DFT results

Within Tersoff (force field), 19H-SiC [P3m1] (+0.75% biaxial strain in the (11-20) plane) is found to have an E_strain of 1.928 meV/atom and a mean in-plane stress σ_∥ (positive = tensile) of 4.155 GPa.

cubic aluminum antimonide (+4.5% isotropic strain within the (111) plane) was studied in PBEsol, where its E_strain equals 39.04 meV/atom and its mean in-plane stress σ_∥ (positive = tensile) equals 4.457 GPa.

MgH₄O₂Cl₂ [C2/m, #12] ([001], [010] shear strain component = +2.25%) was studied in PBE, where its E_strain equals 0.080 meV/atom and its shearing stress (τ) equals 0.083 GPa.

Within PET-OMAD-S (machine-learned potential), InAlAsP [Pmm2, #25] (+2% strain along [100], no Poisson relaxation) is found to have an E_strain of 3.359 meV/atom and a uniaxial stress σ (positive in tension) of 2.230 GPa.

In3Ga2AlP6 [P3m1] (-2.4% biaxial strain in the (0001) plane) was studied in PBEsol, where its E_strain equals 13.65 meV/atom and its mean in-plane stress σ_∥ (positive = tensile) equals -4.069 GPa.

Within PET-MAD-S 1.6 (machine-learned potential), the barium titanium oxide Ba₃Ti₂O₇ [Fmm2, #42] (+2% isotropic strain within the (001) plane) is found to have an E_strain of 8.627 meV/atom and a mean in-plane stress σ_∥ (positive = tensile) of 4.551 GPa.

Within MACE-MPA-0 (machine-learned potential), the potassium cobalt nickel fluoride K₂CoNiF₆ [P4/mmm, #123] (-0.5% isotropic strain within the (001) plane) is found to have an E_strain of 0.260 meV/atom and a mean in-plane stress σ_∥ (positive = tensile) of -0.620 GPa.

Within PET-OMAD-S (machine-learned potential), NaLi5P2 [P3m1] (+2% biaxial strain in the (0001) plane, other dimensions held) is found to have an E_strain of 3.821 meV/atom and a mean in-plane stress σ_∥ (positive = tensile) of 1.839 GPa.

Within PET-OMat-S+D3(BJ) (machine-learned potential), ZrPCl [P3m1] (+1.6% biaxial strain in the (0001) plane) is found to have an E_strain of 4.671 meV/atom and a mean in-plane stress σ_∥ (positive = tensile) of 1.864 GPa.

the tungsten molybdenum selenide WMoSe₄ [Pmma, #51] (+1% isotropic strain within the (001) plane) was studied in PET-OMAD-S+D3(BJ) (machine-learned potential), where its E_strain equals 1.798 meV/atom and its mean in-plane stress σ_∥ (positive = tensile) equals 1.495 GPa.

Sb₂GeO₅ [Cmc2₁, #36] ([100], [001] shear strain component = +0.75%) was studied in MACE-MPA-0+D3(BJ) (machine-learned potential), where its E_strain equals 0.036 meV/atom and its shearing stress (τ) equals 0.111 GPa.

Within LDA, CuAu-I-type Ga₂AsSb (-2.4% isotropic strain within the (001) plane) is found to have an E_strain of 9.796 meV/atom and a mean in-plane stress σ_∥ (positive = tensile) of -2.708 GPa.

Within PET-OMat-S+D3(BJ) (machine-learned potential), Mo4Se3S5 [Cm] (-3.6% biaxial strain in the (100) plane, other dimensions held) is found to have an E_strain of 39.00 meV/atom and a mean in-plane stress σ_∥ (positive = tensile) of -10.20 GPa.

cubic perovskite BTO ([110] axis strained uniaxially by -2.4%) was studied in PBEsol, where its E_strain equals 6.867 meV/atom and its uniaxial stress σ (positive in tension) equals -7.460 GPa.

Within PET-OMAD-S+D3(BJ) (machine-learned potential), epsilon-indium monoselenide (-3% isotropic strain within the (0001) plane) is found to have an E_strain of 13.40 meV/atom and a mean in-plane stress σ_∥ (positive = tensile) of -2.801 GPa.

sodium hydrogen difluoride [R3̄m, #166] ([0001] axis strained uniaxially by -1.2%) was studied in r2SCAN, where its E_strain equals 0.443 meV/atom and its uniaxial stress σ (positive in tension) equals -0.973 GPa.

cadmium(II) chloride [R3̄m, #166] (+1.5% isotropic strain within the (0001) plane) was studied in PBE+D3(BJ), where its E_strain equals 1.815 meV/atom and its mean in-plane stress σ_∥ (positive = tensile) equals 0.929 GPa.

Within PBE, NaHSeO4 [P21/c] (-1.2% uniaxial strain along [001]) is found to have an E_strain of 0.208 meV/atom and a uniaxial stress σ (positive in tension) of -0.330 GPa.

Within MACE-MPA-0 (machine-learned potential), intermetallic Co₄Al₃Fe [P4/mmm, #123] (+2% isotropic strain within the (100) plane) is found to have an E_strain of 8.359 meV/atom and a mean in-plane stress σ_∥ (positive = tensile) of 5.658 GPa.

phenacite-type germanium(IV) nitride (+0.5% isotropic strain within the (0001) plane) was studied in SevenNet-0 (machine-learned potential), where its E_strain equals 0.669 meV/atom and its mean in-plane stress σ_∥ (positive = tensile) equals 1.662 GPa.

Within LDA, GeSc₂Se₂Te₂ [I4̄m2, #119] (-1.2% isotropic strain within the (001) plane) is found to have an E_strain of 3.830 meV/atom and a mean in-plane stress σ_∥ (positive = tensile) of -2.150 GPa.

Within PBEsol, zinc metavanadate [C2, #5] (+0.75% isotropic strain within the (001) plane) is found to have an E_strain of 0.390 meV/atom and a mean in-plane stress σ_∥ (positive = tensile) of 0.601 GPa.

the copper gallium tungsten oxide CuGaW₂O₈ [P2, #3] ([001] axis strained uniaxially by -1.2%) was studied in PBEsol, where its E_strain equals 1.069 meV/atom and its uniaxial stress σ (positive in tension) equals -2.654 GPa.

Within PBE+D4, sinoite (disilicon dinitride oxide) (+3.6% isotropic strain within the (010) plane) is found to have an E_strain of 30.65 meV/atom and a mean in-plane stress σ_∥ (positive = tensile) of 11.46 GPa.

Within PBEsol, the indium aluminum nitride In₃AlN₄ [Pc, #7] (+1% isotropic strain within the (001) plane) is found to have an E_strain of 2.096 meV/atom and a mean in-plane stress σ_∥ (positive = tensile) of 2.609 GPa.

Within PET-OMAD-S (machine-learned potential), Si₇C₃ [R3m, #160] (+0.75% isotropic strain within the (0001) plane) is found to have an E_strain of 0.677 meV/atom and a mean in-plane stress σ_∥ (positive = tensile) of 1.076 GPa.

MgZn₃SSe₃ [Pm, #6] (-2% isotropic strain within the (001) plane) was studied in MACE-MPA-0 (machine-learned potential), where its E_strain equals 3.984 meV/atom and its mean in-plane stress σ_∥ (positive = tensile) equals -1.366 GPa.

Fe2CoPd [P4/mmm] (-1.2% biaxial strain in the (001) plane) was studied in PET-OMat-S (machine-learned potential), where its E_strain equals 1.300 meV/atom and its mean in-plane stress σ_∥ (positive = tensile) equals -1.305 GPa.

Within PET-OMAD-S (machine-learned potential), Pt₄GeSi₃ [Pmc2₁, #26] (+2% strain along [010], no Poisson relaxation) is found to have an E_strain of 4.781 meV/atom and a uniaxial stress σ (positive in tension) of 4.951 GPa.

Within MACE-MPA-0 (machine-learned potential), YPbPS [P4/mmm, #123] (-4.5% isotropic strain within the (001) plane) is found to have an E_strain of 64.50 meV/atom and a mean in-plane stress σ_∥ (positive = tensile) of -10.29 GPa.

Within CHGNet 0.3.0 (machine-learned potential), HfWN2 [P-6m2] (-1.2% uniaxial strain along [0001]) is found to have an E_strain of 1.782 meV/atom and a uniaxial stress σ (positive in tension) of -4.056 GPa.

Within PBEsol, the gallium aluminum antimonide GaAlSb₂ [P3m1, #156] ([112̄0] axis strained uniaxially by -1.5%) is found to have an E_strain of 1.773 meV/atom and a uniaxial stress σ (positive in tension) of -1.279 GPa.